| Crystal | Symmetry | System | Theory | Remark | Result |
|---|---|---|---|---|---|
| TaAs | P63/mmc | (10-10) surface, 8.7 Å film | PBEsol | - | D(E) averaged from about 0.2 eV below to about 0.2 eV above E_F 0.661 states/eV per atom |
| La4Al3Ga | C2/m | - | PET-OMAD-S (machine-learned potential) | - | formation energy -0.46 eV atom⁻¹ |
| orthorhombic TiCoNi2Al2(010) surface | Cmmm, #65 | thickness t = 18.6 Å | optPBE-vdW | doubtful: it includes the strain energy of another functional's geometry | surface energy σ 1.42 J/m² |
| monoclinic ordered In0.125Al0.875N | Cm, #8 | - | MGGAC | - | calculated largest spacing between adjacent energy levels near the Fermi level 4.202 eV; calculated energy separation between the highest filled and lowest empty states 4.202 eV |
| rhombohedral Al2NP(11-20) surface | R3m, #160 | thickness t = 8.7 Å | MACE-MPA-0 (machine-learned potential) | - | surface energy σ 0.62 J/m² |
| monoclinic InCu3Au4Sn4(100) surface | C2/m, #12 | thickness t = 6.6 Å | r²SCAN+SOC | - | calculated band gap 0.00 eV |
| Tl3ClBr2 | Immm | (010) surface, 13.0 Å film | r²SCAN+rVV10 | - | electron affinity (EA) 2.52 eV |
| rhombohedral Bi2Sb2Te3(11-20) surface | R-3m, #166 | thickness t = 10.9 Å | PBEsol | - | surface energy σ 0.46 J/m² |
| hexagonal LaPtAs | P6_3/mmc, #194 | point defect Pb_As, substitution level 1/12 | r²SCAN+rVV10 | - | substitution energy 1.96 eV |
| Ca4SiGeO8 | Cmmm | - | rigid-ion Morse (force field) | - | bulk modulus 169 GPa |
| TaMoC2 | P-6 | neutral Ta vacancy (site 2 of 3), 36-atom cell | HSE12s | - | D(E) averaged from about 0.4 eV below to about 0.4 eV above E_F 0.298 states/eV per atom |
| trigonal HfIr3B4 | P-3, #147 | neutral point defect V_Ir, 48-atom host supercell, chemical potentials taken from the elemental phases | r²SCAN+SOC | doubtful: it includes the strain energy of another functional's geometry | ΔE_f 2.33 eV |
| orthorhombic Cu2ZnSnS4 | Pmn2_1, #31 | point defect Ag_Zn, substitution level 1/4 | HSE06 | doubtful: it includes the strain energy of another functional's geometry | substitution energy 2.17 eV |
| tetragonal Li2CdSiSe4 | I-42m, #121 | - | LDA | - | atomic volume 22.7 Å3/atom |
| rhombohedral HfTeH2 | R3m, #160 | - | MS0 | - | atomic volume 13.5 Å3/atom |
| tetragonal Ti4RuPd(101) surface | P4/mmm, #123 | thickness t = 5.8 Å | r²SCAN | - | average nearest-neighbor distance 2.564 angstrom; slab thickness between the outermost nuclei 4.876 angstrom; smallest interatomic separation 2.398 angstrom |